First-principles data

MACE-MPA-0+D3(BJ) (machine-learned potential) gives CaZnO2 (P-4m2) (-0.75% (001) biaxial strain) a volume of 13.2 Å³/atom.
optB88-vdW predicts that Mn (Im-3m) (remark: not the ground state) has a density of states within about 0.2 eV of the Fermi level of 2.085 states/eV per atom, a mean Fermi velocity of 2.791 10⁵ m/s, a spin polarisation near the Fermi level of 39.76 %, a shear modulus (Hill average) of 42.45 GPa, a Young's modulus (Hill average) of 120.2 GPa and an elastic constant C11 of 241.9 GPa. Measurements on Mn (complex cubic, I-43m) find a Young's modulus of 191 GPa (polycrystal). Measurements on Mn (α, cubic, I-43m) find a shear modulus of 78 GPa.